Relaxed structures from a DFT study of these cases:
- an O vacancy with 2 N in place of 2 O beside it near the interface of orthorhombic HfO2(100) on amorphous SiO2
- an O vacancy near the interface of orthorhombic HfO2(100) on amorphous SiO2

They can include metastable forms and reference structures, such as a clean host or a free molecule. Learned potentials proposed many of the starting structures, and made any amorphous part.

A periodic cell (Hf50N2O171Si37, charge +4, net moment 2 μB), relaxed in r2SCAN:
260
Lattice="11.2608 0 0 0.0512 11.2991 0 0 0 25.829" pbc="T T T"
O 6.716 1.073 0.131
O 2.855 6.001 0.143
O 11.171 10.238 0.064
O 4.934 7.664 0.214
O 9.285 1.883 0.299
O 0.361 6.767 0.315
O 7.242 8.841 0.264
O 2.496 10.956 0.339
O 4.87 4.13 0.415
Hf 9.107 4.082 0.937
Hf 2.354 1.803 1.043
Hf 1.117 5 1.005
Hf 3.552 9.263 1.028
Hf 4.62 5.873 1.242
Hf 11.247 8.568 1.176
Hf 6.804 10.683 1.233
Hf 5.907 2.779 1.326
Hf 10.414 0.598 1.438
Hf 8.206 7.363 1.362
O 4.222 1.576 1.753
O 6.562 6.163 1.845
O 8.758 10.696 1.757
O 10.898 3.658 1.858
O 1.853 8.433 1.89
O 7.691 3.305 2.416
O 2.042 3.354 2.448
O 5.32 10.058 2.397
O 0.947 1.077 2.479
O 9.891 7.889 2.538
O 3.204 5.55 2.618
O 8.874 5.567 2.563
O 4.162 7.871 2.622
O 6.478 1.013 2.72
O 10.998 10.181 2.7
O 0.724 6.088 2.924
O 5.303 3.962 3.036
O 7.489 8.607 2.991
O 3.008 10.694 3.054
O 9.781 1.595 3.15
Hf 4.606 0.507 3.586
Hf 0.255 2.826 3.627
Hf 7.04 5.083 3.597
Hf 2.432 7.302 3.578
Hf 9.232 9.646 3.692
Hf 5.639 8.562 3.926
Hf 7.93 1.791 4.009
Hf 3.439 4.047 3.983
Hf 10.256 6.28 3.987
Hf 1.261 10.815 4.001
O 3.486 1.947 4.485
O 10.296 4.204 4.524
O 5.801 6.488 4.452
O 1.248 8.731 4.502
O 8.075 11.039 4.546
O 7.292 3.543 5.049
O 9.541 8.066 5.032
O 5.046 10.319 5.024
O 0.508 1.278 5.093
O 2.751 5.799 5.083
O 1.664 3.537 5.188
O 8.428 5.804 5.173
O 3.924 8.056 5.22
O 6.156 1.283 5.3
O 10.672 10.329 5.304
O 4.66 4.237 5.713
O 0.159 6.487 5.724
O 6.916 8.789 5.681
O 9.129 1.985 5.829
O 2.427 11.028 5.777
Hf 9.075 4.068 6.239
Hf 4.578 6.324 6.205
Hf 2.295 1.796 6.257
Hf 0.09 8.578 6.25
Hf 6.839 10.84 6.253
Hf 8.092 7.396 6.534
Hf 5.854 2.864 6.599
Hf 1.385 5.111 6.599
Hf 3.644 9.629 6.582
Hf 10.337 0.588 6.651
O 6.401 6.207 7.083
O 1.931 8.466 7.11
O 4.123 1.716 7.188
O 10.897 3.931 7.179
O 8.644 10.762 7.215
O 9.862 7.929 7.61
O 7.634 3.427 7.698
O 3.175 5.634 7.65
O 5.398 10.197 7.662
O 0.849 1.129 7.751
O 2.025 3.37 7.819
O 8.76 5.655 7.783
O 4.295 7.938 7.825
O 6.517 1.137 7.931
O 11.028 10.157 7.889
O 0.789 6.216 8.35
O 7.5 8.49 8.329
O 5.294 3.927 8.39
O 3.062 10.721 8.423
O 9.755 1.665 8.615
Hf 2.537 7.4 8.813
Hf 4.72 0.625 8.886
Hf 0.199 2.891 8.875
Hf 6.925 5.244 8.859
Hf 9.209 9.629 8.855
Hf 10.173 6.336 9.106
Hf 3.478 4.048 9.208
Hf 7.816 2.023 9.276
Hf 5.678 8.653 9.258
Hf 1.25 10.803 9.255
O 5.647 6.574 9.685
O 1.284 8.738 9.656
O 10.266 4.306 9.803
O 3.536 1.946 9.936
O 8.323 11.254 10.059
O 2.748 5.802 10.185
O 9.607 8.055 10.163
O 5.149 10.439 10.286
O 1.648 3.507 10.358
O 7.211 3.78 10.36
O 8.369 5.973 10.359
O 10.712 10.252 10.447
O 0.479 1.311 10.489
O 6.145 1.453 10.53
O 3.882 8.171 10.551
O 7.066 8.998 10.881
O 4.569 4.277 11.049
O 11.28 6.454 11.057
Hf 9.905 0.638 11.234
O 8.889 2.299 11.191
O 2.277 10.912 11.165
Hf 0.169 8.454 11.346
Hf 2.341 1.68 11.52
Hf 8.987 4.343 11.496
Hf 4.419 6.377 11.45
Hf 1.322 5.04 11.591
Hf 6.657 10.951 11.556
Hf 8.198 7.571 11.785
Hf 5.958 3.078 12.071
O 6.36 6.382 12.123
O 1.786 8.38 12.346
Hf 3.387 9.533 12.319
O 10.826 3.911 12.362
O 2.714 5.963 12.747
O 9.818 8.562 12.737
O 8.587 11.126 12.714
O 3.638 1.012 12.891
O 6.237 1.25 13.04
O 8.837 5.906 12.988
N 1.951 3.264 13.066
O 5.272 10.358 13.06
O 7.518 3.899 13.165
O 4.571 7.677 13.195
N 9.848 11.068 13.196
O 7.26 8.314 13.448
O 4.687 3.425 13.554
Si 6.094 7.241 13.555
Si 0.425 3.686 13.733
Si 4.934 0.535 13.77
O 0.67 5.298 14.104
Si 10.017 9.501 14.067
Si 7.866 5.213 14.151
O 2.834 9.849 14.21
Si 3.241 3.469 14.255
Si 2.167 6.011 14.329
O 0.263 9.255 14.473
O 10.999 2.592 14.635
O 6.533 6.062 14.606
O 3.077 4.905 15.041
O 2.074 7.412 15.055
Si 1.774 9.015 15.079
O 8.936 9.506 15.223
O 4.887 0.737 15.372
O 2.939 2.349 15.392
O 8.746 4.999 15.473
O 0.325 0.303 15.898
Si 11.006 1.793 16.055
Si 4.152 1.862 16.349
O 9.45 1.652 16.441
O 9.558 7.346 16.467
O 5.061 3.199 16.56
O 1.652 9.486 16.626
Si 9.108 8.886 16.731
Si 9.409 5.765 16.771
O 0.583 2.663 17.122
O 10.807 5.013 17.059
Si 0.488 10.506 17.115
O 7.495 3.097 17.334
O 10.337 9.724 17.375
O 7.708 9.028 17.53
O 3.695 1.373 17.831
Si 8.693 2.143 17.785
Si 6.039 3.584 17.797
Si 11.1 3.758 18.064
O 8.608 5.591 18.136
O 6.084 5.147 18.236
O 0.771 0.054 18.449
O 8.14 0.847 18.558
O 9.768 3.017 18.637
Si 7.037 8.862 19.023
O 5.579 2.68 19.056
Si 7.336 5.783 19.09
O 5.427 9.038 19.242
Si 4.234 1.826 19.32
O 0.746 4.213 19.289
O 7.296 7.34 19.465
O 1.128 6.845 19.584
O 0.503 9.332 19.942
Si 0.327 10.918 19.932
Si 8.44 0.095 19.955
O 7.775 9.948 19.971
O 4.614 0.527 20.182
O 10.063 11.27 20.183
O 3.26 2.7 20.302
Si 1.16 5.388 20.286
O 3 8.618 20.322
O 7.518 4.971 20.471
Si 1.454 8.168 20.465
Si 4.582 8.736 20.61
O 2.681 5.189 20.777
O 1.135 0.36 21.075
O 7.931 1.04 21.137
O 5.093 4.346 21.192
Si 3.558 3.962 21.302
O 5.127 7.396 21.342
O 0.227 5.407 21.622
Si 6.584 4.59 21.731
Si 4.648 0.161 21.76
O 4.845 9.866 21.751
O 0.981 7.891 21.999
Si 7.236 1.647 22.419
O 7.144 3.245 22.399
Si 1.689 0.637 22.537
O 3.296 0.595 22.527
O 5.794 0.942 22.581
Si 0.432 6.558 22.75
O 6.492 5.766 22.844
O 3.241 3.742 22.898
Si 5.453 7.005 22.871
O 1.298 2.097 23.157
O 10.345 6.683 23.632
O 1.231 10.858 23.648
O 4.09 6.671 23.666
O 6.171 8.22 23.706
O 8.137 1.348 23.751
O 1.599 6.202 23.806
Si 2.416 2.922 23.986
Si 2.796 6.94 24.611
O 3.387 1.938 24.927
O 2.627 8.468 25.144
Si 7.927 1.898 25.226
Si 10.174 6.405 25.223
Si 5.878 8.683 25.197
Si 1.147 11.061 25.228
O 1.931 3.522 25.466
O 10.706 4.757 25.529
O 7.44 3.399 25.609
O 5.203 10.107 25.6
O 0.614 1.236 25.77
O 8.643 5.848 25.795
O 9.658 7.959 25.811

A periodic cell (Hf50N2O171Si37, charge -2), relaxed in r2SCAN:
260
Lattice="11.2608 0 0 0.0512 11.2991 0 0 0 25.829" pbc="T T T"
O 2.898 5.966 0.077
O 9.667 7.95 0.096
O 11.201 10.193 0.059
O 6.75 1 0.195
O 4.96 7.55 0.175
O 9.308 1.899 0.268
O 0.399 6.774 0.309
O 7.268 8.758 0.257
O 4.803 4.022 0.393
O 2.491 10.879 0.412
Hf 9.106 4.089 0.911
Hf 2.417 1.827 0.974
Hf 1.124 4.982 1.025
Hf 3.588 9.235 1.069
Hf 11.235 8.55 1.236
Hf 4.594 5.768 1.251
Hf 6.84 10.552 1.318
Hf 10.45 0.634 1.449
Hf 5.885 2.742 1.384
Hf 8.145 7.288 1.544
O 8.832 10.776 1.724
O 4.224 1.548 1.806
O 10.923 3.603 1.808
O 6.541 6.041 1.752
O 1.883 8.385 1.86
O 7.666 3.28 2.435
O 5.215 10.026 2.354
O 0.974 1.073 2.496
O 2.037 3.342 2.456
O 9.002 5.441 2.473
O 3.089 5.525 2.557
O 4.189 7.781 2.619
O 9.872 7.929 2.627
O 11.027 10.195 2.695
O 6.47 0.951 2.762
O 7.435 9.02 2.826
O 0.661 6.122 2.945
O 5.24 4.015 2.979
O 2.988 10.628 3.097
O 9.782 1.602 3.158
Hf 4.589 0.436 3.608
Hf 0.251 2.83 3.62
Hf 7.084 5.188 3.597
Hf 2.411 7.282 3.578
Hf 9.252 9.716 3.689
Hf 5.738 8.389 3.922
Hf 7.905 1.815 4.021
Hf 3.419 4.034 3.97
Hf 10.142 6.313 4.003
Hf 1.256 10.833 4.018
O 3.464 1.922 4.467
O 10.287 4.176 4.544
O 5.646 6.362 4.479
O 1.231 8.721 4.492
O 8.102 11.072 4.591
O 5.068 10.277 5.028
O 0.498 1.286 5.112
O 7.259 3.553 5.077
O 2.714 5.779 5.059
O 9.498 8.124 5.082
O 1.649 3.528 5.18
O 3.915 8.03 5.234
O 6.148 1.274 5.306
O 8.458 5.749 5.266
O 10.689 10.338 5.288
O 4.586 4.179 5.738
O 0.117 6.492 5.733
O 6.909 8.746 5.671
O 9.113 1.974 5.818
O 2.422 11.01 5.793
Hf 4.52 6.28 6.236
Hf 0.081 8.572 6.247
Hf 2.303 1.795 6.256
Hf 9.064 4.025 6.272
Hf 6.803 10.829 6.253
Hf 10.327 0.589 6.647
Hf 5.832 2.849 6.614
Hf 1.335 5.093 6.593
Hf 8.089 7.38 6.553
Hf 3.641 9.594 6.584
O 4.125 1.656 7.139
O 6.372 6.2 7.095
O 1.919 8.414 7.097
O 10.881 3.917 7.213
O 8.642 10.73 7.186
O 3.087 5.628 7.63
O 9.86 7.907 7.637
O 5.384 10.143 7.645
O 7.612 3.395 7.727
O 0.841 1.116 7.768
O 2.004 3.332 7.778
O 8.722 5.642 7.826
O 6.478 1.113 7.947
O 4.257 7.908 7.873
O 11.051 10.149 7.851
O 5.249 3.95 8.376
O 0.738 6.192 8.369
O 7.489 8.476 8.357
O 3.022 10.691 8.437
O 9.727 1.645 8.527
Hf 2.493 7.34 8.819
Hf 9.215 9.64 8.837
Hf 4.647 0.614 8.935
Hf 0.184 2.836 8.904
Hf 6.887 5.207 8.862
Hf 10.131 6.33 9.139
Hf 7.825 1.928 9.286
Hf 3.42 3.886 9.263
Hf 5.665 8.639 9.27
Hf 1.214 10.843 9.275
O 1.256 8.714 9.631
O 5.622 6.537 9.709
O 3.533 1.969 9.817
O 10.181 4.281 9.806
O 8.212 11.162 9.96
O 2.748 5.772 10.224
O 9.586 8.056 10.206
O 1.503 3.622 10.257
O 10.65 10.255 10.349
O 5.102 10.384 10.254
O 7.191 3.715 10.367
O 8.329 5.977 10.397
O 0.482 1.245 10.56
O 6.144 1.419 10.593
O 3.858 8.109 10.614
O 6.95 8.872 10.978
O 4.591 4.249 11.066
O 11.266 6.455 11.067
O 8.947 2.211 11.158
O 2.183 10.634 11.235
Hf 0.183 8.495 11.328
Hf 8.928 4.28 11.446
Hf 4.428 6.296 11.44
Hf 9.7 0.403 11.471
Hf 1.265 4.998 11.582
Hf 6.627 10.892 11.64
Hf 8.241 7.609 11.857
Hf 5.867 2.986 12.046
O 6.37 6.336 12.152
Hf 3.375 9.325 12.343
Hf 1.471 0.91 12.359
O 10.717 3.932 12.428
O 1.742 8.202 12.426
O 8.345 10.98 12.592
O 9.887 8.742 12.724
O 2.716 5.807 12.797
O 8.802 5.865 12.977
O 5.963 1.184 13.069
O 5.183 10.236 13.109
N 11.105 11.205 13.07
O 3.309 0.729 13.166
N 1.745 3.09 13.162
O 7.458 3.818 13.175
O 4.555 7.562 13.248
O 4.517 3.275 13.516
Si 6.091 7.154 13.576
O 7.272 8.216 13.587
Si 4.748 0.381 13.821
Si 0.292 3.706 13.795
Si 10.354 9.853 13.896
Si 7.833 5.147 14.101
Si 3.094 3.321 14.235
O 0.616 5.297 14.165
O 2.847 9.661 14.281
Si 2.156 5.909 14.358
O 6.493 5.947 14.629
O 0.262 9.023 14.672
O 10.828 2.712 14.807
O 2.98 4.74 15.082
O 9.188 9.887 15.064
O 2.147 7.262 15.196
Si 1.791 8.86 15.161
O 4.813 0.612 15.445
O 8.775 4.997 15.412
O 2.851 2.245 15.453
O 0.423 0.379 15.974
Si 11.002 1.827 16.153
Si 4.109 1.795 16.344
O 9.463 7.471 16.27
O 5.046 3.132 16.473
Si 9.168 9.076 16.477
Si 9.402 5.892 16.625
O 9.489 1.557 16.656
O 1.725 9.461 16.693
O 10.81 5.182 17.033
Si 0.56 10.503 17.121
O 0.541 2.763 17.21
O 7.483 3.15 17.254
O 7.731 9.214 17.298
O 10.386 9.744 17.346
Si 6.004 3.625 17.67
O 3.687 1.403 17.871
Si 8.667 2.256 17.852
O 6.04 5.213 18.031
O 8.578 5.684 17.981
Si 11.062 3.932 18.056
O 0.865 0.032 18.475
O 9.707 3.229 18.64
O 8 1.099 18.742
Si 7.04 8.97 18.777
Si 7.28 5.866 18.888
O 5.541 2.83 18.997
O 5.433 9.13 19.119
O 7.246 7.434 19.186
Si 4.265 1.893 19.323
O 0.71 4.391 19.282
O 1.354 6.935 19.678
O 7.802 9.97 19.79
Si 0.34 10.962 19.943
O 10 0.006 19.999
Si 8.419 0.123 19.955
O 0.547 9.378 20.025
O 4.777 0.604 20.125
O 7.429 5.089 20.289
O 3.288 2.679 20.369
Si 1.182 5.473 20.359
O 3.092 8.805 20.434
Si 1.562 8.274 20.572
Si 4.711 8.839 20.573
O 2.622 5.098 20.948
O 0.982 0.462 21.141
O 5.077 4.36 21.18
O 7.958 0.807 21.314
O 5.22 7.469 21.273
Si 3.569 3.905 21.439
Si 6.599 4.627 21.601
O 0.152 5.582 21.606
Si 4.715 0.223 21.706
O 5.141 9.961 21.666
O 7.284 3.271 22.129
O 1.039 7.986 22.077
O 3.265 0.425 22.313
Si 7.242 1.692 22.426
Si 1.702 0.668 22.566
O 5.723 1.155 22.553
O 6.546 5.785 22.729
Si 0.438 6.649 22.813
Si 5.49 7.02 22.821
O 3.399 3.656 23.03
O 1.409 2.152 23.139
O 4.105 6.649 23.541
O 10.362 6.784 23.69
O 6.191 8.199 23.691
O 1.27 10.88 23.669
O 8.08 1.443 23.777
O 1.641 6.201 23.764
Si 2.526 2.844 24.151
Si 2.854 6.927 24.586
O 3.312 1.696 24.942
O 2.709 8.455 25.074
Si 5.904 8.605 25.22
Si 7.897 1.879 25.302
Si 10.151 6.438 25.293
Si 1.188 11.028 25.269
O 1.893 3.562 25.507
O 10.675 4.795 25.528
O 7.386 3.376 25.639
O 5.225 10.027 25.598
O 0.63 1.204 25.768
O 8.605 5.872 25.779

A periodic cell (Hf50N2O171Si37, charge -2), relaxed in r2SCAN:
260
Lattice="11.2608 0 0 0.0512 11.2991 0 0 0 25.829" pbc="T T T"
O 9.647 7.973 -0.002
O 11.154 10.225 0.032
O 6.698 1.079 0.112
O 9.272 1.885 0.246
O 2.869 6.02 0.151
O 4.931 7.644 0.214
O 0.349 6.772 0.306
O 7.239 8.852 0.264
O 4.87 4.161 0.384
O 2.443 10.925 0.377
Hf 9.076 4.111 0.945
Hf 2.398 1.85 0.954
Hf 1.097 4.972 0.987
Hf 3.551 9.32 1.113
Hf 11.258 8.579 1.19
Hf 5.877 2.803 1.329
Hf 4.619 5.876 1.292
Hf 6.816 10.704 1.25
Hf 10.423 0.622 1.437
Hf 8.201 7.386 1.405
O 8.763 10.713 1.722
O 4.229 1.605 1.755
O 10.868 3.675 1.825
O 6.56 6.193 1.853
O 1.86 8.42 1.877
O 0.96 1.095 2.445
O 7.673 3.321 2.385
O 2.02 3.402 2.412
O 5.326 10.052 2.379
O 9.902 7.904 2.548
O 3.197 5.572 2.643
O 8.866 5.592 2.558
O 4.158 7.878 2.634
O 6.465 1.024 2.686
O 11.002 10.199 2.659
O 0.718 6.106 2.928
O 5.293 4.019 2.991
O 7.493 8.63 2.977
O 3.029 10.669 2.988
O 9.772 1.624 3.094
Hf 4.611 0.522 3.597
Hf 0.274 2.851 3.617
Hf 7.046 5.109 3.635
Hf 2.432 7.312 3.627
Hf 9.257 9.661 3.72
Hf 7.927 1.809 4.004
Hf 3.431 4.075 4.018
Hf 10.274 6.288 4.028
Hf 5.648 8.565 3.958
Hf 1.274 10.845 3.978
O 3.483 1.977 4.413
O 10.295 4.223 4.486
O 5.81 6.5 4.452
O 1.254 8.759 4.482
O 8.058 11.054 4.476
O 0.512 1.3 5.018
O 7.275 3.562 5.018
O 9.536 8.089 5.044
O 5.052 10.324 4.983
O 2.75 5.821 5.107
O 6.152 1.302 5.25
O 1.672 3.56 5.174
O 8.442 5.812 5.19
O 3.929 8.059 5.208
O 10.696 10.349 5.228
O 9.129 2.011 5.723
O 4.662 4.254 5.7
O 0.184 6.522 5.711
O 6.919 8.785 5.66
O 2.469 11.058 5.685
Hf 2.315 1.819 6.261
Hf 9.067 4.073 6.279
Hf 4.571 6.349 6.274
Hf 0.088 8.628 6.284
Hf 6.826 10.867 6.267
Hf 10.34 0.624 6.614
Hf 5.862 2.866 6.634
Hf 8.088 7.418 6.604
Hf 3.645 9.654 6.604
Hf 1.382 5.144 6.663
O 4.134 1.737 7.113
O 10.902 3.972 7.119
O 6.417 6.191 7.09
O 1.934 8.496 7.105
O 8.664 10.749 7.079
O 0.87 1.152 7.612
O 9.89 7.929 7.612
O 5.4 10.204 7.587
O 7.64 3.418 7.673
O 3.179 5.656 7.678
O 2.017 3.396 7.817
O 8.777 5.669 7.82
O 4.309 7.938 7.79
O 11.019 10.199 7.807
O 6.503 1.164 7.871
O 7.5 8.494 8.32
O 3.067 10.758 8.329
O 9.742 1.732 8.355
O 5.294 3.934 8.392
O 0.782 6.232 8.358
Hf 4.744 0.622 8.935
Hf 0.201 2.869 8.857
Hf 6.956 5.205 8.905
Hf 2.543 7.451 8.889
Hf 9.183 9.725 8.868
Hf 10.176 6.435 9.176
Hf 1.262 10.855 9.241
Hf 7.912 1.85 9.329
Hf 3.493 4.012 9.276
Hf 5.671 8.638 9.329
O 1.206 8.772 9.647
O 5.733 6.522 9.74
O 8.075 11.145 9.737
O 3.517 1.967 9.835
O 10.392 4.365 9.828
O 0.478 1.332 10.206
O 2.721 5.795 10.223
O 9.519 8.143 10.192
O 5.236 10.433 10.164
O 1.62 3.528 10.372
O 7.296 3.703 10.362
O 8.431 5.922 10.39
O 3.892 8.043 10.386
O 10.631 10.396 10.359
O 6.152 1.473 10.554
O 6.933 8.828 11.025
O 2.256 11.011 11.013
O 9.153 2.191 11.066
O 4.554 4.289 11.075
O 11.276 6.582 11.051
Hf 9.061 4.213 11.449
Hf 0.057 8.668 11.408
Hf 1.237 5.117 11.536
Hf 4.369 6.435 11.528
Hf 2.155 1.778 11.557
Hf 6.707 10.875 11.69
Hf 10.268 0.54 11.752
Hf 8.145 7.467 11.875
Hf 5.979 3.047 12.022
O 6.366 6.14 12.165
O 1.73 8.633 12.365
O 8.529 11.106 12.372
O 10.866 4.01 12.476
O 2.452 6.108 12.802
O 9.797 8.227 12.858
O 6.035 1.271 13.021
O 8.854 5.713 12.984
Hf 1.938 10.48 13.018
O 3.382 0.822 13.078
N 2.001 3.372 13.078
N 11.099 10.405 13.077
O 7.659 3.625 13.175
O 5.359 10.284 13.18
O 4.712 3.357 13.536
O 4.573 7.152 13.482
O 7.244 7.967 13.644
Si 6.116 6.841 13.678
Si 4.844 0.406 13.757
Si 0.497 3.693 13.805
Si 10.24 9.3 14.024
Si 7.991 4.939 14.138
Si 3.291 3.496 14.222
Si 2.188 5.988 14.441
O 0.716 5.185 14.49
O 11.078 2.527 14.66
O 6.631 5.649 14.69
O 2.503 9.856 14.829
O 3.253 4.928 15.001
O 0.091 8.59 14.989
O 9.018 9.608 15.067
O 4.806 0.68 15.394
O 2.913 2.413 15.404
O 2.209 7.253 15.424
O 8.931 4.828 15.466
Si 1.612 8.752 15.552
O 0.318 0.236 16.039
Si 11.063 1.769 16.078
Si 4.114 1.838 16.307
O 9.316 7.339 16.434
O 9.5 1.682 16.481
O 5.096 3.126 16.54
Si 8.949 8.929 16.538
Si 9.408 5.754 16.724
O 0.6 2.711 17.141
O 1.374 9.305 17.089
O 10.847 5.148 17.179
O 7.49 9.097 17.288
Si 0.249 10.456 17.273
O 7.512 3.046 17.4
O 10.05 9.741 17.436
O 3.625 1.428 17.828
Si 8.768 2.164 17.825
Si 6.035 3.534 17.772
Si 11.142 3.824 18.074
O 8.568 5.499 18.07
O 6.04 5.105 18.194
O 0.376 0.133 18.567
O 8.293 0.859 18.628
O 9.814 3.08 18.669
Si 6.908 8.866 18.795
Si 7.301 5.781 18.988
O 5.558 2.675 19.059
O 5.31 8.971 19.142
O 7.253 7.36 19.227
Si 4.201 1.837 19.303
O 0.799 4.245 19.317
O 1.238 6.866 19.665
O 7.61 9.924 19.793
Si 8.351 0.006 19.984
O 0.611 9.391 19.994
O 4.601 0.5 20.098
Si 0.165 10.921 20.075
O 3.282 2.681 20.368
O 7.485 5.087 20.435
Si 1.187 5.397 20.352
O 3.044 8.648 20.501
O 9.884 10.973 20.471
Si 1.497 8.2 20.553
Si 4.647 8.743 20.619
O 2.662 5.136 20.928
O 0.9 0.515 21.143
O 7.74 0.924 21.138
O 5.091 4.373 21.17
O 5.219 7.413 21.342
Si 3.583 3.917 21.41
O 0.191 5.458 21.636
Si 4.62 0.167 21.686
Si 6.581 4.633 21.693
O 5.057 9.907 21.679
O 0.927 7.932 22.047
O 3.188 0.385 22.33
O 7.195 3.27 22.273
Si 7.137 1.673 22.398
O 5.628 1.11 22.534
Si 1.638 0.692 22.555
Si 0.415 6.581 22.799
O 6.493 5.761 22.853
Si 5.464 7.015 22.897
O 3.397 3.675 23.007
O 1.392 2.179 23.139
O 4.073 6.691 23.628
O 8.035 1.367 23.717
O 10.319 6.708 23.651
O 6.171 8.223 23.732
O 1.179 10.907 23.65
O 1.61 6.23 23.807
Si 2.528 2.866 24.123
Si 2.806 6.967 24.643
O 3.316 1.734 24.934
O 2.641 8.496 25.129
Si 7.899 1.911 25.219
Si 5.861 8.684 25.236
Si 1.134 11.073 25.243
Si 10.144 6.421 25.256
O 1.891 3.591 25.479
O 10.647 4.781 25.508
O 7.423 3.417 25.569
O 5.188 10.11 25.602
O 0.585 1.246 25.753
O 8.597 5.88 25.793
